Formula; Symmetry; Theory; Mean density of states in a window of roughly ±0.4 eV centred on EF [states/eV per atom]
RhAg7; Fm-3m; r2SCAN; 0.400